Calculations on Na4OBr2 [I4/mmm] with DFT (r2SCAN) yield an effective mass of electrons in the (001) plane of 0.34 m0 and an electron effective mass along c of 0.35 m0.
Calculations on Bi2YTl3Se6 [C2/m, #12] with r2SCAN+rVV10 yield an electron effective mass along an axis tilted 12 degrees from [10−1] of 0.16 m0, an electron effective mass along the b axis of 0.32 m0 and an electron effective mass along an axis tilted 17 degrees from [101] of 0.40 m0.
With r2SCAN+rVV10, we obtain for Ga2ScRbCl6 [R3, #146] an effective mass of electrons in the (001) plane of 11 m0 and an electron effective mass along c of 6.2 m0.
With r2SCAN+rVV10, we obtain for PuGaNa2Br6 [R3, #146] an effective mass of electrons in the (001) plane of 43 m0 and an electron effective mass along c of 30 m0.
Calculations on ZrPbTl2S4 [C2/c, #15] with r2SCAN+rVV10 yield an electron effective mass along an axis tilted 22 degrees from [10−1] of 0.26 m0, an electron effective mass along the b axis of 0.37 m0 and an electron effective mass along an axis tilted 22 degrees from [101] of 0.48 m0.
Calculations on demicheleite-(I) (bismuth sulfide iodide) with r2SCAN+rVV10 yield an electron effective mass along the b axis of 0.24 m0, an electron effective mass along c of 0.40 m0 and an electron effective mass along the a axis of 1.4 m0.
Calculations on AuCsH4 [C2/c, #15] with DFT (r2SCAN) yield an effective mass of electrons at an angle of 6° to the crystallographic c axis of 0.63 m0, an electron eff. mass (6° off the (100) normal) of 0.99 m0 and an electron effective mass along the b axis of 1.1 m0.
With r2SCAN+rVV10, we obtain for Mg2Al2Po5 [P-3m1] an effective mass of electrons in the (001) plane of 0.058 m0 and an electron effective mass along c of 0.12 m0.
With r2SCAN+U+rVV10, we obtain for FeNF2 [C2/m, #12] an electron effective mass along c of 7.7 m0 and an electron effective mass along the b axis of 11 m0.
With r2SCAN+U+rVV10, we obtain for Co5CrO12 [P-1] a conduction-band effective mass along the [110] axis of 6.5 m0.
Calculations on manganese(II) titanate-I with r2SCAN+U yield an effective mass of electrons in the (001) plane of 3.6 m0 and an electron effective mass along c of 9.7 m0.
With DFT (r2SCAN), we obtain for Cd3(SeO3)2Cl2 [C2/m] an electron effective mass along an axis tilted 8 degrees from [101] of 0.40 m0, an electron effective mass along the b axis of 0.80 m0 and an electron effective mass along an axis tilted 9 degrees from [10−1] of 2.0 m0.